First-principles data

Crystal, Space group, Theory, net magnetization [μB per atom]
MnIrGa, I4̄m2, r2SCAN meta-GGA, 0.00